Calculated properties

amorphous HfO2 surface with F at an areal density of 6.7 atoms/nm², surface Hf atom (bonded to 3 O and 3 F, and to As of the adsorbate; 2.7 Å below the adsorbate-free surface's top heavy atom) beside intact adsorbed AsH3, coverage 0.84 per nm² by PBEsol ΔSCF on r²SCAN+rVV10 geometries (remark: its lab check passed, but had no case like this; one small patch, and a learned potential made the glass; the surface is metastable, as it has a lower form; a bond of the surface opens; less sure for a transition metal in a compound) -> binding energy offset of the hafnium 4f7/2 photoemission peak from the substrate's own peak 0.58 eV